Computed values

r²SCAN predicts that Nb4FeC2 (niobium iron carbide) (Cmcm) has a formation energy of -0.4 eV/atom. r2SCAN+U gives Ca2BiMnO6 (calcium bismuth manganese oxide) (P21/m) a formation energy of -2.2 eV/atom. r2SCAN+rVV10 gives YAgTeS (R-3m) a formation energy of -1.4 eV/atom. r²SCAN gives MgCu3P2 (magnesium copper phosphide) (C2/m) a formation energy of -0.2 eV/atom. r²SCAN predicts that Y6PtSe5 (yttrium platinum selenide) (C2/m) has a formation energy of -2.0 eV/atom. r²SCAN predicts that ScP5 (scandium phosphide) (P21/m) has a formation energy of -0.5 eV/atom. r²SCAN predicts that LiY2NbO6 (lithium yttrium niobium oxide) (P21/c) has a formation energy of -3.3 eV/atom. r2SCAN+rVV10 gives Rb2CePd3S6 (Fmmm) a formation energy of -1.2 eV/atom. r²SCAN gives Ag7Ga5 intermetallic (C2/m) a formation energy of 0.0 eV/atom. r2SCAN+rVV10 predicts that C22H16Cl2CuN8O8 (P-1) has a formation energy of 0.0 eV/atom. r²SCAN gives La3NiGa3Ge2 (lanthanum nickel gallium germanide) (P-62m) a formation energy of -0.7 eV/atom. r²SCAN gives Y4Ni3Pt intermetallic (Pm) a formation energy of -0.6 eV/atom.